Calculated properties

DFT-r2SCAN gives Ba2O7Ta2 (Cmcm) a root-mean-square displacement of Ba along one axis at 298 K of 0.088 Å, a root-mean-square displacement of Ta along one axis at 298 K of 0.062 Å and a root-mean-square displacement of O along one axis at 298 K of 0.086 Å.

DFT-r2SCAN gives Ba2IrMgO6 (Fm-3m) (at 600 K) a frequency ω at which the normalized cumulative κL reaches 50% of 71 cm⁻¹ and a frequency ω at which the normalized cumulative κL reaches 90% of 177 cm⁻¹.

DFT-r2SCAN gives AlF4Rb (P4/mbm) a largest ωLO among the polar modes of 777 cm⁻¹.

r2SCAN+SOC predicts that holes in Pr2O2Te (I4/mmm) has a Seebeck coefficient (1e+18 cm⁻³ doping, 300 K) of 575 μV/K, a Seebeck coefficient (1e+19 cm⁻³ doping, 300 K) of 386 μV/K, a Seebeck coefficient (1e+20 cm⁻³ doping, 300 K) of 233 μV/K and a Seebeck coefficient (1e+21 cm⁻³ doping, 300 K) of 92 μV/K.

DFT-r2SCAN predicts that HgP2 (Pna21) has a maximum thickness-shear electromechanical coupling coefficient k² of 0.1 %, a highest transverse thin-film piezoelectric coefficient e31,f of 0.24 C/m2 and a highest figure of merit for piezoelectric energy harvesting of 0.5 GPa.

r2SCAN+rVV10 gives InSe3Y (R3m) a specific heat cv at 298 K of 0.271 J/(g K).

HSE06+SOC predicts that n-type carriers in TlSe-type InSe2Tl has a maximum PF/τ at room temperature of 3.3 ×10¹⁰ W/(m K² s), a maximum PF/τ at 600 K of 11 ×10¹⁰ W/(m K² s) and a maximum PF/τ at 900 K of 21 ×10¹⁰ W/(m K² s).

DFT-r2SCAN gives YVO2(SeO3)2 (Aem2) an E above hull of 14 meV/atom, a cohesive energy per atom of 5.04 eV atom⁻¹ and a density of 4.57 g/cm^3. In experiments on YVO2(SeO3)2 (phase not stated), the density is 4.571 g/cm³ (orthorhombic, space group Amb2 setting, X-ray diffraction).